Computed values

* the Li vacancy on Li-terminated L12 Al3Li(100), top atoms shifted to the lowest form found in the cut's own cell: DFT (PBEsol) (remark: the same calculation in r2SCAN missed its lab check on pure metals' adatoms; its lowest form is Al vacancy plus Al on Li's site; this form of the face wouldn't be stable in equilibrium) migration energy barrier 0.50 eV, diffusion activation energy Q = E_f + Em, stoichiometric crystal at 300 °C 0.78 eV, saddle-point energy relative to the unreconstructed defect 0.06 eV
* zinc blende GaAs, vacancy-assisted diffusion of substitutional N on As sites, path: the lowest for long-range travel, charge +1: HSE06 hybrid DFT migration energy barrier 2.63 eV
* hafnon (HfSiO4), diffusion of interstitial Ga, path: the lowest for long-range travel along one line, charge +1: r2SCAN meta-GGA (remark: not checked against measurements) migration energy barrier 0.13 eV, ΔVm (> 0 if the migration barrier rises under compression) 1.5 Å³, rate of change of the diffusion barrier with equibiaxial tensile strain in the (001) plane -49 meV/%, dE_m/dε (uniaxial stress ∥ [100], tensile ε > 0) -23 meV/%
* W vacancy on Si-terminated W5Si3-type W5Si3(100), without reconstruction, thermodynamically most stable termination: DFT (PBEsol) (remark: the same calculation in r2SCAN missed its lab check on pure metals' adatoms; may not be converged with the cell's size) migration energy barrier in the [001] direction 1.58 eV, effective diffusion barrier along [001], formation energy plus migration barrier, stoichiometric crystal at 300 °C 2.24 eV
* CoSi2 (Fm-3m), Co migration by the vacancy mechanism, self-diffusion: RPBE on r2SCAN geometries (remark: not checked against measurements; activation energies built on it missed their lab check) migration barrier in all three dimensions 2.30 eV
* zinc blende GaP, diffusion of interstitial H, path: the lowest for long-range travel, charge +1: DFT (PBEsol) (remark: not checked against measurements) migration energy barrier 0.57 eV, ΔVm (> 0 if the migration barrier rises under compression) -6.4 Å³, lowest slope of migration energy vs. tensile biaxial strain in the (001) plane among hop orientations 23 meV/%, rate of change of the diffusion barrier with equibiaxial tensile strain in the (001) plane, highest value over orientations 66 meV/%, smallest signed change in migration barrier per unit tensile strain over all orientations, uniaxial stress along [110] 6 meV/%, highest change in migration barrier per unit tensile strain over all orientations, uniaxial stress along [110] 59 meV/%
* 4H-SiC, diffusion of interstitial He, path: the lowest for long-range travel within one plane, charge 0: HSE06 hybrid DFT (remark: not checked against measurements) migration energy barrier 2.16 eV
* diffusion of the Al self-interstitial along the Σ5 (310)[001] symmetric tilt grain boundary in θ-CuAl2: r2SCAN meta-GGA (remark: not checked against measurements; may depend on the cell's width) energy barrier to migration along [001] 1.11 eV, energy barrier to migration along [1-30] 1.38 eV
* NiAl (Pm-3m), point defect Ni_i: RPBE (remark: the same calculation in r2SCAN missed its lab check on diffusion in compounds) migration energy barrier 0.20 eV, activation energy for diffusion (formation + migration), stoichiometric crystal at 300 °C 3.79 eV
* Al3Sc (Pm-3m), vacancy-mediated migration of Nb, Al-site substitutional–vacancy pair, vacancy also on the Al site: optB86b-vdW on r2SCAN geometries (remark: not checked against measurements; sensitive to the numerical settings; activation energies built on it missed their lab check) migration barrier in all three dimensions 1.26 eV, highest saddle-point energy for solute jumps, relative to the most stable solute–vacancy pair 1.26 eV
* diffusion of the Co self-interstitial along the coincidence interface of B20 CoSi(001) with two sheets of graphene, matched at 4:15 surface cells, rotated by 15°, graphene strained by 0.8% and -3%: r2SCAN+rVV10 (remark: the same calculation in r2SCAN missed its lab check; an idealized interface; the host has moments that may be an artifact; not relaxed in its magnetic state; the interface was relaxed in a higher electronic state) energy barrier to migration along [100] 1.63 eV
* Al vacancy migration along the Σ3 [1-10](111) symmetric tilt GB of RuAl (CsCl structure): RPBE (remark: not checked against measurements) energy barrier to migration along [1-10] 1.97 eV, energy barrier to migration along [11-2] 1.97 eV
* Si adatom on the Si termination of C40-NbSi2(10-11), most stable rearrangement of the surface atoms found with 1×1 periodicity: DFT (PBEsol) (remark: the same calculation in r2SCAN missed its lab check on pure metals' adatoms; a lower path may exist; this form of the face wouldn't be stable in equilibrium) Em (⊥ [010]) 0.79 eV
* HfO2 (Pca2_1), diffusion of interstitial Li, path: the lowest for long-range travel along one line, charge +1: r2SCAN meta-GGA (remark: not checked against measurements) migration energy barrier 1.16 eV, ΔVm (> 0 if the migration barrier rises under compression) 0.1 Å³, rate of change of the diffusion barrier with equibiaxial tensile strain in the (001) plane 0 meV/%, dE_m/dε (uniaxial stress ∥ [100], tensile ε > 0) -6 meV/%
* anatase TiO2, diffusion of interstitial Cl, path: the lowest for long-range travel within one plane, charge -1: HSE06 hybrid DFT (remark: not checked against measurements) migration energy barrier 0.62 eV
* the Hf vacancy on Al/Hf-terminated CrB-type HfAl(001), ideal cut: RPBE (remark: the same calculation in r2SCAN missed its lab check on pure metals' adatoms; its lowest form is Al vacancy plus Al on Hf's site; this ideal face wouldn't be stable in equilibrium) migration energy barrier in the [100] direction 1.53 eV, effective diffusion barrier along [100], formation energy plus migration barrier, stoichiometric crystal at 300 °C 2.22 eV, ETS − E(unreconstructed defect) for migration along [100] 1.22 eV
* Au (Fm-3m), Ti migration by the vacancy mechanism, path: the lowest for long-range travel, on Au's site, paired with a vacancy of Au: r2SCAN meta-GGA migration energy barrier 1.02 eV
* NiSi (Pnma), diffusion of interstitial Ge, b is the shortest and c the longest lattice vector: PBEsol on r2SCAN geometries (remark: not checked against measurements) activation energy for migration in the [010] direction 1.47 eV, migration barrier in all three dimensions 1.76 eV, E_sol of Ge at the highest saddle point (μ_Ge = E_bulk) 4.78 eV, true interstitial energy above the ground-state configuration on a host lattice site 1.34 eV, Em for the direct interstitial mechanism, solute never residing on a host site 0.48 eV
* Ti (P6_3/mmc), vacancy-mediated migration of W, Ti-site substitutional–vacancy pair, vacancy also on the Ti site: RPBE on r2SCAN geometries (remark: not checked against measurements; a lower path may be missing) migration energy in the (001) plane 0.60 eV, upper bound on the barrier to 3D long-range migration, Em 0.63 eV, highest saddle-point energy for solute jumps, relative to the most stable solute–vacancy pair 0.60 eV
* W2C (P-31m), diffusion of interstitial Co: PBEsol on r2SCAN geometries (remark: not checked against measurements) migration barrier in all three dimensions 2.18 eV, E_sol of Co at the highest saddle point (μ_Co = E_bulk) 4.59 eV
* diffusion of the pair of substitutional S and a vacancy on Si sites along the (211) twin boundary in C11b WSi2: RPBE (remark: not checked against measurements) energy barrier to migration along [1-20] 1.79 eV, energy barrier to migration along [21-5] 2.06 eV, lowest activation energy for migration along the boundary minus that in the bulk 0.63 eV, migration barrier in the easiest direction minus the bulk's, plus the segregation energy -0.82 eV
* NbN (P-6m2), Si migration by the vacancy mechanism, on Nb's site, paired with a vacancy of Nb: HSE06 on r2SCAN geometries (remark: not checked against measurements; a hybrid on so coarse a k-mesh is unreliable in a metal; activation energies built on it missed their lab check) migration energy in the (001) plane 3.21 eV, highest saddle-point energy for solute jumps, relative to the most stable solute–vacancy pair 3.21 eV
* zinc blende Si0.5Ge0.5 (F-43m), diffusion of interstitial Hf, an ordered alloy, path: the lowest for long-range travel, charge +1: DFT (PBEsol) (remark: a change of spin could lower the barrier; not checked against measurements) migration energy barrier 2.10 eV, ΔVm (> 0 if the migration barrier rises under compression) 11.8 Å³, rate of change of the diffusion barrier with equibiaxial tensile strain in the (001) plane -74 meV/%, smallest signed change in migration barrier per unit tensile strain over all orientations, uniaxial stress along [110] -62 meV/%, highest change in migration barrier per unit tensile strain over all orientations, uniaxial stress along [110] -9 meV/%
* zinc-blende InP (F-43m), Ga migration by the vacancy mechanism, path: the lowest for long-range travel, on In's site, paired with a vacancy of In, charge -3: HSE06 hybrid DFT migration energy barrier 2.31 eV